{"formula": "amorphous Ga-Zn oxide (Ga:Zn = 5:1)", "case": "O atom (bonded to 3 Ga; 2.76 Å from the defect) at an O vacancy holding one H (charge -1; as H on metal; the missing O was bonded to 3 Ga and 1 Zn; nearest metals Ga at 1.6 Å, Ga at 1.7 Å, Ga at 2.3 Å, Zn at 2.6 Å and Ga at 3.4 Å)", "xc": "LAK on r2SCAN geometries", "remark": "such values missed their lab check; a learned potential made the glass; metals trap two of the electrons", "¹⁷O NMR quadrupolar coupling parameter C_Q [MHz]": 5.70}
{"formula": "an O vacancy with added H near the interface of amorphous Al2O3 on amorphous SiO2", "case": "2.1 Å into the amorphous Al2O3 from interface 1", "xc": "HISS", "remark": "one site in one model; an unsure charge correction; a lower structure may be missing; not checked against measurements", "energy of reaction for passivation, atoms referenced to H2 molecules, Fermi energy at midgap of a-Al2O3 (negative = exothermic) [eV]": 0.31}
{"formula": "a-In–Ga–Zn–O with cation ratio In:Ga:Zn = 5:1:3", "case": "O atom (neighbours Ga at 1.82 Å (which has 4 O), Zn at 1.99 Å (4 O), In at 2.10 Å (5 O); 2.57 Å from the defect) at an O vacancy (charge +2; the missing O was bonded to 2 In and 1 Ga; nearest metals In at 1.4 Å, In at 2.5 Å, Zn at 2.9 Å, Ga at 3.0 Å and Zn at 3.3 Å)", "xc": "r2SCAN ΔSCF", "remark": "not checked against measurements; a learned potential made the glass; includes a lasting rearrangement of the glass; without the cell's charged background, about 0.2 eV higher per unit of positive charge", "E_B(O 1s) − ⟨E_B(O 1s, defect-free film)⟩ [eV]": 0.17}
{"formula": "amorphous oxide of In and Ga in the atomic ratio 2:1", "case": "O atom (bonded to 2 In and 1 Ga; to 3 In without the defect; 3.13 Å from the defect) at an O vacancy holding two H (charge 0; as two H on metals; the missing O was bonded to 2 In and 1 Ga; nearest metals Ga at 1.9 Å, In at 2.0 Å, In at 2.1 Å, In at 3.4 Å and In at 3.8 Å)", "xc": "DFT-r2SCAN", "remark": "not checked against measurements; a learned potential made the glass; the structure isn't a minimum in HSE06; includes a lasting rearrangement of the glass; with the core hole its sign may differ", "O 1s binding energy shift without final-state effects, relative to the O average in the defect-free film [eV]": -0.42, "defect-induced initial-state shift in the O 1s binding energy of the same atom [eV]": -0.03}
{"formula": "SnO2 (P42/mnm) doped on the Sn site at an atomic ratio V/(V+Sn) of 4.17% (1.1×10²¹ cm⁻³)", "case": "periodically doped with neutral impurities, r2SCAN cell parameters from before doping, excluding SOC", "xc": "LAK on r2SCAN geometries", "remark": "not checked against measurements", "mean energy of the third-lowest majority-spin V d level in the conduction band above the valence band edge [eV]": 5.06, "bottom of the third-lowest majority-spin V d level in the conduction band (above the valence band edge) [eV]": 4.86, "top of the third-lowest majority-spin V d level in the conduction band (above the valence band edge) [eV]": 5.44, "filling of the third-lowest majority-spin V d level in the conduction band [%]": 0.0, "share on V of the third-lowest majority-spin V d level in the conduction band [%]": 53}
{"formula": "zincite (zinc monoxide)", "case": "pair made of interstitial Li and a Na-for-Zn substitution, charge 0, Cs symmetry, local vibrational mode: the 2nd highest of 2", "xc": "DFT-r2SCAN", "remark": "its lab check passed, but had no case like this; the structure may be metastable in r2SCAN; may lie within the host's longitudinal optical band", "isotope shift Δω of the harmonic mode frequency for the ⁶Li defect relative to the ⁷Li defect [cm-1]": 10.9}
{"formula": "monoclinic ZrO2", "sg": "P21/c", "case": "Ca on Zr's site next to Cl on O's site, charge 0, spin 1/2, on the O site with 3 Zr at a mean 2.09 Å, about C1 symmetry, nucleus: Zr with 7 O at 2.07 to 2.29 Å and 1 Cl at 2.87 Å, 2.13 Å from the atom with the most spin", "xc": "DFT-HSE06", "remark": "this charge is never the stable one; the isotropic part lacks core polarization", "axial hyperfine parameter b of ⁹¹Zr (defined by A∥ = a + 2b) [MHz]": -0.36}
{"formula": "wurtzite aluminium nitride", "case": "Be-for-Al substitution, charge 0, spin 1/2, about C3v symmetry, nucleus: Al with 4 N at 1.88 to 1.91 Å, 3.75 Å from the atom with the most spin, mean of 6 alike", "xc": "PBEsol on HSE06 geometries", "remark": "the isotropic part lacks core polarization", "²⁷Al Fermi contact coupling A_iso [MHz]": -1.37, "axial part b of the aluminum-27 hyperfine interaction (A∥ = A_iso + 2b) [MHz]": 0.28}